Simulation summary

| formula | space group | system | functional | remark | result |
|---|---|---|---|---|---|
| baddeleyite (zirconia) | - | N replacing O complexed with the H interstitial, charge +1, spin 1/2, on the O site with 3 Zr at a mean 2.09 Å, about C1 symmetry, nucleus: Zr with 6 O at 2.05 to 2.23 Å and 1 N at 2.37 Å, 2.37 Å from the atom with the most spin | hybrid DFT (HSE06) | this charge is never the stable one | ⁹¹Zr quadrupole coupling constant C<sub>Q</sub> -37.8 MHz; η 0.75; Voronoi atomic spin population ρ 0.008 electrons; PAW-sphere p spin population of the atom 0.002 electrons; d-orbital spin population in the atom's PAW sphere 0.001 electrons; f-projected spin magnetization within the atom's PAW sphere 0.001 electrons |
| a-Sc<sub>2</sub>O<sub>3</sub> | - | reaction Sc-O + H2O → Sc-OH + H-O of one molecule with one Sc-O bond, lowest value found among bonds of this type | rev-vdW-DF2 on r²SCAN+rVV10 geometries | the same calculation in r2SCAN+rVV10 missed its lab check on reaction energies; a learned potential made the glass; the search is unsure in glasses with a metal; the attacked bond doesn't fully break | product-state energy with the free molecule plus empty glass as the zero of energy (negative = more stable) -0.70 eV |
| reaction SnH<sub>2</sub>Cl<sub>2</sub>(g) + e⁻ → SnH<sub>2</sub>Cl⁺(g) + Cl(g) + 2e⁻ | - | - | r²SCAN-D4//ωB97X-D3(BJ) | not checked against measurements | thermodynamic threshold energy at 0 K 11.79 eV |
| an isolated pair of neutral Y and Ba atoms | - | lowest electronic state found, spin-unrestricted | scalar-relativistic r²SCAN | - | expectation value of the S² operator with the atoms 2.4 Å apart 3.78; expectation value of the S² operator with the atoms 2.6 Å apart 3.84; expectation value of the S² operator with the atoms 2.8 Å apart 3.92 |
| 3C-silicon carbide | - | Li replacing Si, charge q = 0, 2S = 3, n<sub>def</sub> = 1×10²⁰ cm⁻³ | PBEsol (partly with r²SCAN force constants) + T-matrix and Boltzmann transport | the same calculation in r2SCAN missed its lab check; leaves out scattering by the defect's spin or reorientation; the change in the bonds probably reaches beyond the atoms calculated; from a small supercell, whose images affect the defect strongly | mode-averaged phonon-defect scattering rate at 2 THz with only the interatomic force constants (IFCs) perturbed 0.54 ns⁻¹; mode-averaged phonon-defect scattering rate at 3 THz with only the interatomic force constants (IFCs) perturbed 3.5 ns⁻¹; mode-averaged phonon-defect scattering rate at 4 THz with only the interatomic force constants (IFCs) perturbed 34 ns⁻¹; mode-averaged phonon-defect scattering rate at 6 THz with only the interatomic force constants (IFCs) perturbed 81 ns⁻¹; mode-averaged phonon-defect scattering rate at 8 THz with only the interatomic force constants (IFCs) perturbed 140 ns⁻¹; mode-averaged phonon-defect scattering rate at 12 THz with only the interatomic force constants (IFCs) perturbed 150 ns⁻¹ |
| Au | Fm-3m | free-standing 0.48 nm thick (111) film, 2 atomic layers, 300 K, current along [1-21] | DFT (r2SCAN) | not checked against measurements | conductance per unit width in the ballistic limit (Fermi energy shifted by -0.2 eV) 5.30 G₀/nm; conductance per unit width in the ballistic limit (Fermi energy shifted by -0.1 eV) 5.56 G₀/nm; conductance per unit width in the ballistic limit (Fermi energy shifted by +0.1 eV) 5.71 G₀/nm; conductance per unit width in the ballistic limit (Fermi energy shifted by +0.2 eV) 5.54 G₀/nm |
| hexagonal gallium nitride | - | Os replacing Ga, spin magnetic moments of 1 and 0 μB in charge states +2 and +1, respectively | hybrid DFT (HSE06) | such barriers missed their lab check, and real ones can be far lower | E<sub>b</sub>,n (classical, CC diagram, q = +2 before capture) 1.42 eV; non-radiative electron-capture barrier by Marcus theory, starting from charge state +2 1.38 eV; Marcus hole-capture barrier, q = +1 0.12 eV |
| gas-phase reaction Al(CH3CH(CH2)CH3)3 → Al(CH3CH(CH2)CH3)2(CH3CHCH2) + CH3 | - | - | a collision-limit estimate on r²SCAN-D4//PBE0-D3(BJ) with Lindemann falloff | not checked against measurements | log10 of the upper limit to the rate constant in s⁻¹ at 300 °C in 100 Pa of N<sub>2</sub> -5.9 |